r²SCANh predicts that trigonal zinc(II) selenide (P3m1, trigonal) ((0001)-plane biaxial strain: +3%, cell clamped out of plane) has a calculated electronic band gap of 2.2 eV. In experiments on unstrained ZnSe (F-43m), the band gap is 2.58 eV (298 K).
DFT-r2SCAN gives rhombohedral Hg4ZnS4Se (R3m, rhombohedral) an enthalpy of formation of -0.4 eV/atom.